DFT results

formula	case	functional	remark	energy relative to AbBcA BcCaB stacking [meV per unit cell]
bilayer of α-In2Se3-type In2Te3 (fourfold side down) in AbBcA AbBcA stacking	stacking order: bottom → top, anions: uppercase	optB86b-vdW	not checked against measurements; rough, as the gap is nearly or fully closed; a layer's own planes slip at some shifts, so it may keep its form only by symmetry; a layer's own planes begin to slip between the stable stackings; sensitive to the choice of valence shells	141.06